WC gives YCo (Cmcm) (on the lattice of YAl) a D(E) averaged from about 0.2 eV below to about 0.2 eV above EF of 1.093 states/eV per atom, a ⟨vF⟩ of 2.395 10⁵ m/s, a spin polarization P close to the Fermi level of -16.90 % and a maximum spin magnetic moment on a single atom of 0.944 Bohr magnetons.